| Formula | Space group | System | Theory | Work function φ [eV] |
|---|---|---|---|---|
| AlNi4Hf2Mg | #164 | (11-20) facet, 10.3 Å thick film | PBEsol | 4.28 |
| Al3CoSc2 | #194 | (10-10) facet, 9.1 Å thick film | EV93 | 3.23 |
| CuNi5 | #187 | (11-20) facet, 3.7 Å thick film | r2SCAN | 4.34 |
| RhWV2 | #123 | (110) facet, 6.4 Å thick film | HISS+SOC | 4.45 |
| TmAgSe2 | P212121 | (001) surface, 6.8 Å film | PBEsol+SOC | 5.83 |
| Mo2Ti | - | (110)-cut slab, film thickness ~11 Å | optB88-vdW | 4.47 |
| ordered PdIn0.5Ga0.5 | #194 | (10-10) facet, 10.8 Å thick film | optPBE-vdW | 4.57 |
| Nb2ScSi2 | #127 | (100) facet, 6.9 Å thick film | r2SCAN+D3(BJ)-ATM | 3.88 |
| VPd5Au2 | I4/mmm | (100) surface, 3.9 Å film | HSE06 | 4.91 |
| Ni2AsSe2 | #194 | two-dimensional crystal, 2L | rev-vdW-DF2 | 5.39 |
| AlAu4 | #65 | (010) facet, 19.5 Å thick film | r2SCAN+SOC | 5.04 |
| SrCa2Zn2 | - | (100) film, about 9 Å thick (on the ordered crystal's own axes) | r2SCAN | 2.74 |